1. Pb4CdSe2Te3 (space group Cm, No. 8): revTPSS (remark: doubtful: it includes the strain energy of another functional's geometry) formation energy -0.42 eV/atom